First-principles data

Within r2SCAN+U, Y2CrRuO7 (space group Imma) is found to have a bulk over shear modulus of 1.85, a longitudinal sound speed of 7.63 km/s, a transverse sound speed of 4.28 km/s, a mean sound speed of 4.76 km/s, a Debye temperature of 625 K and a minimum lattice thermal conductivity of 1.8 W/(m K).

Within r2SCAN with spin–orbit coupling, CaMoO4 (space group I4_1/amd) is found to have a valence spin splitting of 0.00 meV, a valence spin splitting coefficient α of 0.00 eV Å, a conduction spin splitting of 0.00 meV and a conduction spin splitting coefficient α of 0.00 eV Å.

Ca2LaAg6 (space group P6/mmm) was studied in r2SCAN (remark: metallic, and in good metals electrons carry most of the heat), where its bulk over shear modulus equals 3.14, its longitudinal sound speed equals 3.25 km/s, its transverse sound speed equals 1.54 km/s, its mean sound speed equals 1.73 km/s, its Debye temperature equals 179 K and its minimum lattice thermal conductivity equals 0.42 W/(m K).

KCaCrF6 (space group P-31c) was studied in r2SCAN+U shifted to the HSE06 gap, where its refractive index at long wavelengths equals 1.41, its electronic permittivity equals 1.99, its refractive index at 589 nm equals 1.42, its birefringence at long wavelengths equals 0.023, its birefringence at 589 nm equals 0.023 and its Abbe number equals 80.